gas-phase reaction Sn(OEt)2 → Sn(OEt) + OEt; a collision-limit estimate on PBE0-D3(BJ) (remark: not checked against measurements); maximum possible log10 k∞ at 200 °C, k∞ in s⁻¹ -15.9; maximum possible log10 k∞ at 300 °C, k∞ in s⁻¹ -9.7; maximum possible log10 k∞ at 400 °C, k∞ in s⁻¹ -5.2
gas-phase reaction InMe3 → InMe2 + Me; a collision-limit estimate on CCSD(T)//PBE0-D3(BJ) (remark: not checked against measurements); maximum possible log10 k∞ at 200 °C, k∞ in s⁻¹ -11.0; maximum possible log10 k∞ at 300 °C, k∞ in s⁻¹ -5.9; maximum possible log10 k∞ at 400 °C, k∞ in s⁻¹ -2.3
gas-phase reaction SiH2(CO) → SiH2 + CO; a collision-limit estimate on ωB97M-V//PBE0-D3(BJ) (remark: not checked against measurements); maximum possible log10 k∞ at 200 °C, k∞ in s⁻¹ 6.2; maximum possible log10 k∞ at 300 °C, k∞ in s⁻¹ 8.1; maximum possible log10 k∞ at 400 °C, k∞ in s⁻¹ 9.3
gas-phase reaction AlMe(NH2)2 → AlMe(NH2) + NH2; a collision-limit estimate on CCSD(T)//PBE0-D3(BJ) (remark: not checked against measurements); maximum possible log10 k∞ at 200 °C, k∞ in s⁻¹ -31.1; maximum possible log10 k∞ at 300 °C, k∞ in s⁻¹ -22.5; maximum possible log10 k∞ at 400 °C, k∞ in s⁻¹ -16.4
gas-phase reaction Ge(iPr)Cl3 → GeCl3 + iPr; a collision-limit estimate on r2SCAN-D4//PBE0-D3(BJ) (remark: not checked against measurements); maximum possible log10 k∞ at 200 °C, k∞ in s⁻¹ -10.4; maximum possible log10 k∞ at 300 °C, k∞ in s⁻¹ -5.1; maximum possible log10 k∞ at 400 °C, k∞ in s⁻¹ -1.3
gas-phase reaction V(NtBu)(OMe)3 → V(NtBu)(OMe)2 + OMe; a collision-limit estimate on PBE0-D3(BJ) (remark: not checked against measurements); maximum possible log10 k∞ at 200 °C, k∞ in s⁻¹ -17.2; maximum possible log10 k∞ at 300 °C, k∞ in s⁻¹ -10.8; maximum possible log10 k∞ at 400 °C, k∞ in s⁻¹ -6.3
the gas-phase reaction Ta(NtBu)Br3 → Ta(NtBu)Br2 + Br; a collision-limit estimate on ωB97M-V//PBE0-D3(BJ) (remark: not checked against measurements); maximum possible log10 k∞ at 200 °C, k∞ in s⁻¹ -25.9; maximum possible log10 k∞ at 300 °C, k∞ in s⁻¹ -18.3; maximum possible log10 k∞ at 400 °C, k∞ in s⁻¹ -13.0
the gas-phase reaction AuMe(vtms) → AuMe + SiMe3(vinyl), vtms: vinyltrimethylsilane; a collision-limit estimate on PBE0-D3(BJ) (remark: not checked against measurements); maximum possible log10 k∞ at 200 °C, k∞ in s⁻¹ 3.4; maximum possible log10 k∞ at 300 °C, k∞ in s⁻¹ 6.0; maximum possible log10 k∞ at 400 °C, k∞ in s⁻¹ 7.7
gas-phase reaction [ZnH(vinyl)]2 → 2 ZnH(vinyl); a collision-limit estimate on ωB97M-V//PBE0-D3(BJ) (remark: not checked against measurements; at the collision or kT/h limit); maximum possible log10 k∞ at 200 °C, k∞ in s⁻¹ 13.0
the gas-phase reaction WHCl5 → WCl5 + H; a collision-limit estimate on ωB97M-V//PBE0-D3(BJ) (remark: not checked against measurements; spin-orbit coupling is treated only roughly); maximum possible log10 k∞ at 200 °C, k∞ in s⁻¹ 1.8; maximum possible log10 k∞ at 300 °C, k∞ in s⁻¹ 4.3; maximum possible log10 k∞ at 400 °C, k∞ in s⁻¹ 6.0
gas-phase reaction Sb(OSiMe3)3 → Sb(OSiMe3)2 + OSiMe3; a collision-limit estimate on CCSD(T)//PBE0-D3(BJ) (remark: not checked against measurements); maximum possible log10 k∞ at 200 °C, k∞ in s⁻¹ -24.1; maximum possible log10 k∞ at 300 °C, k∞ in s⁻¹ -16.2; maximum possible log10 k∞ at 400 °C, k∞ in s⁻¹ -10.7
gas-phase reaction WCl5(NMe3) → WCl5 + NMe3; a collision-limit estimate on ωB97M-V//PBE0-D3(BJ) (remark: not checked against measurements; spin-orbit coupling is treated only roughly); maximum possible log10 k∞ at 200 °C, k∞ in s⁻¹ 7.5; maximum possible log10 k∞ at 300 °C, k∞ in s⁻¹ 9.4; maximum possible log10 k∞ at 400 °C, k∞ in s⁻¹ 10.7
gas-phase reaction Mo(CO)5(PH3) → Mo(CO)4(PH3) + CO; a collision-limit estimate on CCSD(T)//PBE0-D3(BJ) (remark: not checked against measurements); maximum possible log10 k∞ at 200 °C, k∞ in s⁻¹ -0.5; maximum possible log10 k∞ at 300 °C, k∞ in s⁻¹ 2.6; maximum possible log10 k∞ at 400 °C, k∞ in s⁻¹ 4.8
the gas-phase reaction ZnH(NEt2) → Zn(NEt2) + H; a collision-limit estimate on r2SCAN-D4//PBE0-D3(BJ) (remark: not checked against measurements); maximum possible log10 k∞ at 200 °C, k∞ in s⁻¹ -20.2; maximum possible log10 k∞ at 300 °C, k∞ in s⁻¹ -13.7; maximum possible log10 k∞ at 400 °C, k∞ in s⁻¹ -9.1
gas-phase reaction Pt(EtCp)Me3 → Pt(EtCp)Me2 + Me; a collision-limit estimate on r2SCAN-D4//PBE0-D3(BJ) (remark: not checked against measurements); maximum possible log10 k∞ at 200 °C, k∞ in s⁻¹ -2.9; maximum possible log10 k∞ at 300 °C, k∞ in s⁻¹ 0.9; maximum possible log10 k∞ at 400 °C, k∞ in s⁻¹ 3.6
gas-phase reaction [InEtCl2]2 → 2 InEtCl2; a collision-limit estimate on ωB97M-V//PBE0-D3(BJ) (remark: not checked against measurements); maximum possible log10 k∞ at 200 °C, k∞ in s⁻¹ 4.6; maximum possible log10 k∞ at 300 °C, k∞ in s⁻¹ 7.3; maximum possible log10 k∞ at 400 °C, k∞ in s⁻¹ 9.2
gas-phase reaction Li(OiPr) → Li + OiPr; a collision-limit estimate on PBE0-D3(BJ) (remark: not checked against measurements); maximum possible log10 k∞ at 200 °C, k∞ in s⁻¹ -22.7; maximum possible log10 k∞ at 300 °C, k∞ in s⁻¹ -15.9; maximum possible log10 k∞ at 400 °C, k∞ in s⁻¹ -11.1
gas-phase reaction Sn(NH2)(NMe2)3 → Sn(NMe2)3 + NH2; a collision-limit estimate on PBE0-D3(BJ) (remark: not checked against measurements); maximum possible log10 k∞ at 200 °C, k∞ in s⁻¹ -11.8; maximum possible log10 k∞ at 300 °C, k∞ in s⁻¹ -6.6; maximum possible log10 k∞ at 400 °C, k∞ in s⁻¹ -2.9
gas-phase reaction InCpMe2 → InCpMe + Me; a collision-limit estimate on r2SCAN-D4//PBE0-D3(BJ) (remark: not checked against measurements); maximum possible log10 k∞ at 200 °C, k∞ in s⁻¹ -5.4; maximum possible log10 k∞ at 300 °C, k∞ in s⁻¹ -1.2; maximum possible log10 k∞ at 400 °C, k∞ in s⁻¹ 1.8
gas-phase reaction InMe2(vinyl) → InMe2 + vinyl; a collision-limit estimate on r2SCAN-D4//PBE0-D3(BJ) (remark: not checked against measurements); maximum possible log10 k∞ at 200 °C, k∞ in s⁻¹ -11.0; maximum possible log10 k∞ at 300 °C, k∞ in s⁻¹ -5.8; maximum possible log10 k∞ at 400 °C, k∞ in s⁻¹ -2.1
gas-phase reaction BiH2(iBu) → BiH2 + iBu; a collision-limit estimate on ωB97M-V//PBE0-D3(BJ) (remark: not checked against measurements); maximum possible log10 k∞ at 200 °C, k∞ in s⁻¹ -2.3; maximum possible log10 k∞ at 300 °C, k∞ in s⁻¹ 1.4; maximum possible log10 k∞ at 400 °C, k∞ in s⁻¹ 4.0
gas-phase reaction MoCl5(NHMe) → MoCl5 + NHMe; a collision-limit estimate on PBE0-D3(BJ) (remark: not checked against measurements); maximum possible log10 k∞ at 200 °C, k∞ in s⁻¹ 3.7; maximum possible log10 k∞ at 300 °C, k∞ in s⁻¹ 6.3; maximum possible log10 k∞ at 400 °C, k∞ in s⁻¹ 8.2
gas-phase reaction SnH3Br → SnH2Br + H; a collision-limit estimate on r2SCAN-D4//PBE0-D3(BJ) (remark: not checked against measurements); maximum possible log10 k∞ at 200 °C, k∞ in s⁻¹ -15.5; maximum possible log10 k∞ at 300 °C, k∞ in s⁻¹ -9.8; maximum possible log10 k∞ at 400 °C, k∞ in s⁻¹ -5.8
gas-phase reaction TaBr5 → TaBr4 + Br; a collision-limit estimate on ωB97M-V//PBE0-D3(BJ) (remark: not checked against measurements); maximum possible log10 k∞ at 200 °C, k∞ in s⁻¹ -10.2; maximum possible log10 k∞ at 300 °C, k∞ in s⁻¹ -5.5; maximum possible log10 k∞ at 400 °C, k∞ in s⁻¹ -2.2
gas-phase reaction IrBr4 → IrBr3 + Br; a collision-limit estimate on ωB97M(2)//PBE0-D3(BJ) (remark: not checked against measurements; a ground state's spin is unsure); maximum possible log10 k∞ at 200 °C, k∞ in s⁻¹ -4.2; maximum possible log10 k∞ at 300 °C, k∞ in s⁻¹ -0.5; maximum possible log10 k∞ at 400 °C, k∞ in s⁻¹ 2.0
gas-phase reaction BiMe2(SMe) → BiMe2 + SMe; a collision-limit estimate on CCSD(T)//PBE0-D3(BJ) (remark: not checked against measurements); maximum possible log10 k∞ at 200 °C, k∞ in s⁻¹ -6.2; maximum possible log10 k∞ at 300 °C, k∞ in s⁻¹ -1.9; maximum possible log10 k∞ at 400 °C, k∞ in s⁻¹ 1.1
the gas-phase reaction Nb(NtBu)(OEt)3 → Nb(NtBu)(OEt)2 + OEt; a collision-limit estimate on PBE0-D3(BJ) (remark: not checked against measurements); maximum possible log10 k∞ at 200 °C, k∞ in s⁻¹ -26.4; maximum possible log10 k∞ at 300 °C, k∞ in s⁻¹ -18.2; maximum possible log10 k∞ at 400 °C, k∞ in s⁻¹ -12.3
gas-phase reaction Mg(dmamp)2 → Mg(dmamp) + dmamp, dmamp: 1-dimethylamino-2-methyl-2-propoxo; a collision-limit estimate on CCSD(T)//PBE0-D3(BJ) (remark: not checked against measurements; the program warned about an electronic state); maximum possible log10 k∞ at 200 °C, k∞ in s⁻¹ -34.4; maximum possible log10 k∞ at 300 °C, k∞ in s⁻¹ -24.5; maximum possible log10 k∞ at 400 °C, k∞ in s⁻¹ -17.6
the gas-phase reaction TeCl(hmds) → TeCl + hmds, hmds: bis(trimethylsilyl)amido; a collision-limit estimate on CCSD(T)//PBE0-D3(BJ) (remark: not checked against measurements; spin-orbit coupling is treated only roughly); maximum possible log10 k∞ at 200 °C, k∞ in s⁻¹ -9.5; maximum possible log10 k∞ at 300 °C, k∞ in s⁻¹ -4.4; maximum possible log10 k∞ at 400 °C, k∞ in s⁻¹ -0.9
gas-phase reaction Ge(NH2)2(NMe2)2 → Ge(NH2)(NMe2)2 + NH2; a collision-limit estimate on r2SCAN-D4//PBE0-D3(BJ) (remark: not checked against measurements); maximum possible log10 k∞ at 200 °C, k∞ in s⁻¹ -16.7; maximum possible log10 k∞ at 300 °C, k∞ in s⁻¹ -10.4; maximum possible log10 k∞ at 400 °C, k∞ in s⁻¹ -6.1
gas-phase reaction SnCl3(OSiH3) → SnCl2(OSiH3) + Cl; a collision-limit estimate on ωB97M-V//PBE0-D3(BJ) (remark: not checked against measurements); maximum possible log10 k∞ at 200 °C, k∞ in s⁻¹ -21.8; maximum possible log10 k∞ at 300 °C, k∞ in s⁻¹ -15.0; maximum possible log10 k∞ at 400 °C, k∞ in s⁻¹ -10.2
the gas-phase reaction Ir(iPr-amd)(cod) → Ir(iPr-amd) + cod, cod: 1,5-cyclooctadiene, iPr-amd: N,N'-diisopropylacetamidinato; a collision-limit estimate on ωB97M(2)//PBE0-D3(BJ) (remark: not checked against measurements); maximum possible log10 k∞ at 200 °C, k∞ in s⁻¹ -33.4; maximum possible log10 k∞ at 300 °C, k∞ in s⁻¹ -23.8; maximum possible log10 k∞ at 400 °C, k∞ in s⁻¹ -17.1